Simulation summary

MgRh₄Zn₅ (C2/m, no. 12) was studied in r2SCAN meta-GGA, where its states at the Fermi level equals 0.19 per eV per atom.

Within r2SCAN meta-GGA, Ru₂WGa (Fm3̄m, no. 225) is found to have a states at the Fermi level of 0.96 per eV per atom.

Within r2SCAN meta-GGA, Pt₂RhIn (I4/mmm, no. 139) is found to have a states at the Fermi level of 0.74 per eV per atom.

Within r2SCAN meta-GGA, CuPdSnS₄ (Imma, no. 74) is found to have a states at the Fermi level of 0.27 per eV per atom.

Sc₂Co₅NiB₂ (P4/mbm, no. 127) was studied in r2SCAN meta-GGA, where its states at the Fermi level equals 0.48 per eV per atom.

Sr₂Zn₅Sn (Cmcm, no. 63) was studied in r2SCAN meta-GGA, where its states at the Fermi level equals 0.61 per eV per atom.

Within r2SCAN meta-GGA, MgFeRh₄Zn₂ (P4/mmm, no. 123) is found to have a states at the Fermi level of 0.42 per eV per atom.

CoPt₂Sn₄ (R3̄m, no. 166) was studied in r2SCAN meta-GGA, where its states at the Fermi level equals 0.33 per eV per atom.